Calculated properties

Within DFT (r2SCAN), scheelite-type hafnium silicate is found to have a lowest Γ-point phonon frequency excluding acoustic modes (imaginary reported as negative) of 151.1 cm-1, an average electronic part of the relative permittivity of 4.024, an orientationally averaged refractive index in the long-wavelength limit of 2.006 and a double refraction (n$_e$ − n$_o$) of -0.013. In experiments on HfSiO4 (phase not stated), the electronic permittivity is 3.8. tetragonal ZnIn$_2$SnN$_4$ (space group I$\bar{4}$) was studied in DFT (PBEsol), where its atomic volume equals 14.4 Å3/atom. trigonal ZrSn$_2$S$_2$Se$_4$ (space group P3m1) was studied in vdW-DF, where its atomic volume equals 28.1 Å3/atom. Within DFT-LDA, orthorhombic Ca$_3$MgSe$_4$ (space group Imm2) is found to have a formation enthalpy of -1.74 eV per atom. delta-tungsten carbide (biaxial ε$_∥$ = -1.5%, (11$\bar{2}$0) plane) was studied in r2SCAN+SOC, where its calculated bandgap energy equals 0.00 eV. Experiment gives unstrained WC (P-6m2) a band gap of 0 eV (a metal, no gap). hexagonal PbGe (space group P6$_3$mc) was studied in PET-MAD-S 1.6 (machine-learned potential) (remark: metallic, and in good metals electrons carry most of the heat; the lattice part leaves out scattering by electrons, so may be too high), where its orientation-averaged phonon thermal conductivity at 300 K equals 18.14 W m-1 K-1, its lattice thermal conductivity perpendicular to the c axis at 300 K equals 18.78 W m-1 K-1, its κ$_{ph}$ ∥ c at 300 K equals 16.85 W m-1 K-1 and its average lattice thermal conductivity of the isotopically pure crystal at 300 K equals 18.54 W m-1 K-1. Within DFT (PBEsol), trigonal ordered Ba$_{0.5}$Ca$_{0.5}$ (space group P$\bar{3}$m1) is found to have a room-temperature resistivity of 54.7 μΩ·cm. tetragonal ordered Rh$_2$NiAl$_{0.5}$In$_{2.5}$ (space group I4/mmm) was studied in MACE-MPA-0 (machine-learned potential), where its incompressibility equals 139 GPa. cubic NiCo$_3$ (space group Pm$\bar{3}$m) (constrained to the MoCo$_3$ lattice) was studied in DFT (PBEsol) (remark: without LO-TO splitting), where its maximum zone-center phonon frequency (no LO-TO splitting) equals 214 cm-1. As2 Eu1 Mg2 (space group P-3m1, #164) (-1.5% biaxial strain in the (0001) plane, other dimensions held) was studied in DFT-LDA, where its net spin moment equals 1.39 μ_B/atom. Within optPBE-vdW, MgZnSe2 (space group R3m) (+3% biaxial strain in the (0001) plane) is found to have an atomic volume of 26.5 Å3/atom. Within rSCAN, rhombohedral cadmium metagermanate (space group R$\bar{3}$c) (remark: doubtful: it includes the strain energy of another functional's geometry) is found to have a formation enthalpy of -1.59 eV per atom. Within DFT (PBEsol), trigonal lutetium(III) selenide (space group P$\bar{3}$m1) is found to have a static dielectric constant κ of 14.3. tetragonal CuAuIn$_2$Te$_4$ (space group I$\bar{4}$) was studied in MS2 (remark: doubtful: it includes the strain energy of another functional's geometry), where its formation enthalpy equals -0.20 eV per atom. Within DFT (r2SCAN), tetragonal Y$_2$ZnIn (space group P4/mmm) (+2.4% uniaxial strain parallel to [001]) is found to have a unit cell dimension a of 3.603 Å, a c lattice constant of 7.595 Å, a density of 6.031 g/cm^3, a mean nearest-neighbour distance of 3.137 Å, a smallest first-neighbour distance of yttrium of 3.095 Å and a d$_{max}$ from Y to its first coordination shell of 4.078 Å. Within DFT (r2SCAN), BeZn2SeTe2 (space group P63mc) (on the lattice of BeZn2STe2) (remark: without LO-TO splitting) is found to have a maximum zone-center phonon frequency (no LO-TO splitting) of 539 cm-1. Within hybrid DFT (HSE06), CuHg2GaTeS3 (space group P1) is found to have a calculated bandgap energy of 0.86 eV. orthorhombic BaSeI (space group Immm) was studied in DFT (r2SCAN), where its electron effective mass m* equals 0.85 mₑ. Within PET-OMat-S (machine-learned potential), rhombohedral rubidium hexafluorotungstate(V) (space group R$\bar{3}$) is found to have an atomic volume of 17.9 Å3/atom. Within r2SCAN+SOC, rhombohedral In$_2$Ga$_3$N$_3$Sb$_2$ (space group R3m) (remark: doubtful) is found to have a DOS near E$_F$ (about ±0.2 eV) of 0.154 states/eV per atom. Within SevenNet-0 (machine-learned potential), monoclinic Ta$_2$CuPdAl$_2$ (space group C2/m) is found to have a lowest Γ-point phonon frequency excluding acoustic modes (imaginary reported as negative) of 76.95 cm-1. Within hybrid DFT (HSE06), tetragonal Y$_2$PdAg (space group P4/mmm) (biaxial ε$_∥$ = -2%, (110) plane) is found to have a calculated bandgap energy of 0.00 eV. rock-salt InSe (space group Fm-3m) (+2% uniaxial strain along [001]) was studied in hybrid DFT (HSE06), where its lowest Γ-point phonon frequency excluding acoustic modes (imaginary reported as negative) equals 54.88 cm-1. Within hybrid DFT (HSE06), ScAuF6 (space group R-3) is found to have a calculated bandgap energy of 0.00 eV.